Computed values

| Compound | Space group | Functional | Remark | Highest phonon wavenumber at q = 0 (without LO–TO splitting) [cm⁻¹] |
|---|---|---|---|---|
| Pt4Hf3 | #139 | PET-OMAD-S (machine-learned potential) | without LO-TO splitting | 160 |